Computed values

Li3PSe2S2 (space group Fmm2); DFT-PBE (remark: doubtful); electron band mass 1.10 m_0
In3GaSe4 (space group Pm), sheet, 2 layers; optB88-vdW; electron band mass 0.15 m_0
AlIn5Ga2Te3Se5 (space group Pm); r²SCAN+D3(BJ); electron band mass 0.15 m_0
CsRbH4P2O8 (space group Pm); DFT-PBE; electron band mass 0.50 m_0
rubidium potassium lanthanum telluride (RbKLa2Te4) (space group C2/m); DFT-PBE (remark: doubtful); electron band mass 0.63 m_0
indium aluminum gallium oxide (InAl2GaO6) (space group R3); DFT (LDA); electron band mass 0.33 m_0
Y4HfTi2SnO14 (space group C2/m); DFT-PBEsol; electron band mass 1.46 m_0
HfGe5N4O6 (space group Cm); DFT-PBE; electron band mass 0.25 m_0
SnGeSe2 (space group Pmc21); rev-vdW-DF2; electron band mass 0.25 m_0
TiSiN2S (space group Cm); DFT-PBE (remark: doubtful); electron band mass 1.82 m_0
sodium lithium niobium oxide (NaLi3Nb4O12) (space group R3); DFT-PBE; electron band mass 2.34 m_0
MoTeSe (space group C2/m), ultrathin sheet, 2 monolayers; r²SCAN+D3(BJ) (remark: doubtful); electron band mass 0.62 m_0
GeSi2N4 (space group Pm); DFT-PBE; electron band mass 0.40 m_0
aluminum indium gallium antimonide (Al3InGa4Sb8) (space group P1); DFT (r2SCAN); electron band mass 0.07 m_0
Mg2CdZnO4 (space group P3m1); DFT-PBE; electron band mass 0.24 m_0
BaSrHfTiO6 (space group F-43m); PW91; electron band mass 0.64 m_0
GeSnSiN4 (space group I212121); DFT-PBE; electron band mass 0.24 m_0
Cu2WS2Se2 (space group Fmm2), ultrathin sheet, 2 monolayers; rev-vdW-DF2 (remark: doubtful: differences from other cells or methods may come from unequal k-meshes, smearings or other settings); electron band mass 0.90 m_0
monoclinic yttrium niobate; DFT (r2SCAN) (remark: doubtful); electron band mass 1.64 m_0
Na2GeS3 (space group Cmc21); rSCAN (remark: doubtful); electron band mass 0.52 m_0
W3MoS7Te (space group Cm), ultrathin sheet, 2 monolayers; r²SCAN+D3(BJ); electron band mass 0.38 m_0
Mg3ZnSO3 (space group Amm2); DFT-PBEsol; electron band mass 0.27 m_0
ScAlIn2O6 (space group Cm); DFT (r2SCAN); electron band mass 0.33 m_0
In2Al2As3Sb (space group Pmm2); DFT-PBEsol; electron band mass 0.04 m_0
Zn4SnGeSi2N8 (space group P1); DFT (LDA); electron band mass 0.22 m_0
yttrium lutetium scandium oxide (Y2LuScO6) (space group R3); DFT-PBEsol (remark: doubtful); electron band mass 0.53 m_0
Cd2AsPSe6 (space group R3); rVV10; electron band mass 0.15 m_0
lithium calcium hydride (LiCaH3) (space group Pm-3m); DFT-PBEsol; electron band mass 0.46 m_0
M-yttrium tantalate (space group C2/c); DFT-PBEsol (remark: doubtful); electron band mass 1.35 m_0
AgBiPCl (space group R3m); rev-vdW-DF2; electron band mass 0.27 m_0
α-cesium chloride (space group Pm-3m); DFT-PBE; electron band mass 0.55 m_0
Ge2BiSb3Se8 (space group Cm); optB88-vdW (remark: doubtful: the gap is so narrow that the bands may be inverted); electron band mass 0.11 m_0